Compound, Symmetry, Theory, Polycrystalline P-wave velocity V_P [km/s], Transverse elastic wave velocity v_t of the polycrystalline material [km/s], Debye temperature (T_D) derived from the elastic tensor [K]
BaO8P2Zn2, "P321, No. 150", "r2SCAN, from the elastic constants", 5.20, 2.26, 306